1. gas-phase protonolysis TS for TiFI3 + HI → TiI4 + HF, reaction path with spin multiplicity 1: ωB97X-D3(BJ) Ti-F distance (breaking bond) 1.94 Å, Ti-F Mayer bond order (breaking bond) 0.58, H-I distance (breaking bond) 1.80 Å, H-I Mayer bond order (breaking bond) 0.60, Ti-I distance (forming bond) 2.91 Å, Ti-I Mayer bond order (forming bond) 0.59